DFT results

YCo<sub>2</sub>SiP (space group I4mm, No. 107) by r2SCAN+rVV10 -> N(E) within ~0.2 eV of E<sub>F</sub> 0.420 states/eV per atom, spin polarization near the Fermi level 17.54 %, highest spin magnetic moment among all atomic sites 0.719 μB
NaNiTiS<sub>4</sub> (space group Cm, No. 8), at 2.5 gigapascals by r2SCAN-L -> N(E) within ~0.2 eV of E<sub>F</sub> 0.505 states/eV per atom
Ga3AlP2Sb2 (space group R3m), on the lattice of Ga3AlP2As2 by rev-vdW-DF2 -> N(E) within ~0.2 eV of E<sub>F</sub> 0.056 states/eV per atom
TaRh<sub>2</sub> (space group Cmcm, No. 63), (010)-plane biaxial strain: -3.6%, cell clamped out of plane by r2SCAN -> N(E) within ~0.2 eV of E<sub>F</sub> 0.597 states/eV per atom, strain energy per atom 80.80 meV per atom, average in-plane stress (tensile positive) -26.25 GPa